HSE06 predicts that the W_Pt defect in Cr3Si-type V3Pt (sublattice concentration 1/8) has a substitution energy of 1.04 eV.
r2SCAN predicts that the Sn_Sb defect in Ga4GeSb2Se (#121) (sublattice concentration 1/10) (remark: doubtful) has a substitution energy of 0.98 eV.
HSE06 gives the Ge_As defect (site 3 of 4) in CoPdAs6 (#12) (sublattice concentration 1/24) a substitution energy of -0.20 eV.
r2SCAN predicts that the Ag_Ga defect in Ga2S2Te (#109) (sublattice concentration 1/12) has a substitution energy of 2.61 eV.